| Crystal | Symmetry | Theory | Theoretical absorption edge offset above E_g [eV] | Direct absorption onset at α = 10 μm⁻¹ [eV] | Linear absorption coefficient (direct transitions, 589 nm) [per μm] | Ideal PCE at 0.5 μm absorber thickness (direct transitions only) [%] |
|---|---|---|---|---|---|---|
| BaCd₂AsP | P3m1 | r2SCAN+rVV10 shifted to the HSE06 gap | 0.12 | 2.18 | 8.9 | 30.2 |